First-principles data

low-cristobalite SiO₂(101) (single-silanol coverage: 4.9 nm⁻²), band of the antisymmetric Si-O stretch of O bonded to two Si (one mode per cell) at the reacting site before the step O-SiMe3* + MoO2Cl2 → O-MoO2Cl* + SiMe3Cl (earlier: SiMe3(NMe2) binds at O-H and loses NMe2 as HNMe2), 1.6 nm² cell
functional: PBEsol
remark: such values missed their lab check in r2SCAN+rVV10
wave number (harmonic): 1056 1/cm